First-principles data

Crystal, System, Theory, Remark, "Franck–Condon shift dFC in charge state -2, from the geometry of charge state -3 [eV]", "Huang–Rhys factor in charge state -2, starting from the geometry of charge state -3", "1D effective phonon energy ħΩ, charge -2, -2/-3 CCD [meV]", "Franck–Condon shift dFC in charge state -3, from the geometry of charge state -2 [eV]", "Huang–Rhys factor in charge state -3, starting from the geometry of charge state -2", "1D effective phonon energy ħΩ, charge -3, -2/-3 CCD [meV]"
α-GaN, "V_{Ga}–Al_{Ga} complex, net spin moment: 1 μB for charge -2, 0 μB for charge -3", r2SCAN, such values missed their lab check, 0.32, 6.9, 34, 0.51, 10, 41